With rev-vdW-DF2, we obtain for a cluster of 6 titanium atoms on a silanized, (101)-oriented α-cristobalite SiO2 substrate with 2.4 trimethylsilyloxy and 2.4 OH groups per square nanometre (lowest-energy structure found, unreacted with the surface) (remark: the same calculation in r2SCAN+rVV10 missed its lab check; may include a change of the surface itself; an atom lies within the surface; a much lower form may have been missed; rests on an intact structure that is metastable against reacting with the surface; the flat form may be barely stable, or a saddle; the heaped form may be barely stable, or a saddle; the flat form isn't level) a ΔE per atom relative to bulk metal of 2.23 eV and an energy released per atom on forming the adsorbed cluster from free gas-phase atoms (positive if exothermic) of 3.16 eV.